DFT results

Zn$_2$InAs$_2$ in I4/mmm, #139 / DFT-LDA / N(E) within ~0.2 eV of E$_F$: 0.332 states/eV per atom
Ti2SiGe in Pmmm / DFT-LDA / N(E) within ~0.2 eV of E$_F$: 0.615 states/eV per atom / mean carrier speed at the Fermi energy: 3.547 10⁵ m/s